Calculated properties

HSE06 (partly with r²SCAN force constants) + T-matrix and Boltzmann transport gives a potassium-on-silicon substitution (K_Si) in beta-Si3N4 (q = -3, K relaxed into a vacancy–K_i-like complex, phonon–electron scattering omitted, n_def = 1 × 10^20 cm^-3, directional avg.) (remark: the same calculation in r2SCAN missed its lab check on dopants that give free carriers; the defect's scattering is probably a little low; this method makes the pure crystal's conductivity far too high; a defect's relative effect may be much too large; rough, as a distortion around the defect is nearly unstable) a relative lowering of the 300 K lattice thermal conductivity of 63 %.
r²SCAN + T-matrix and Boltzmann transport predicts that a manganese-on-zinc substitution (Mn_Zn) in GaInZnO4 [R3m, #160] (ordered host, defect charge +1, spin moment 4 μB per defect, carrier scattering of phonons omitted, defect density 1E20/cm³, direction-averaged) (remark: this method missed its lab check on dopants that give free carriers; the defect's scattering is probably a little low; leaves out scattering by the defect's spin or reorientation; the real, disordered material conducts heat much less well; probably a little high, from the phonon mesh) has a relative lowering of the 300 K lattice thermal conductivity of 9.1 % and an additional thermal resistivity at 300 K of 4.2 m K/kW.
HSE06 (partly with r²SCAN force constants) + T-matrix and Boltzmann transport gives a molybdenum-on-gallium substitution (Mo_Ga) in beta-Ga2O3 [C2/m, #12] (tetrahedral Ga site, charge state +1, 2 unpaired electrons, free-carrier scattering excluded, 1×10²⁰ cm⁻³ defects, direction-averaged) (remark: the same calculation in r2SCAN missed its lab check on dopants that give free carriers; the defect's scattering is probably a little low; leaves out scattering by the defect's spin or reorientation; probably a little high, from the phonon mesh) a relative lowering of the 300 K lattice thermal conductivity of 28 % and an additional thermal resistivity at 300 K of 24 m K/kW.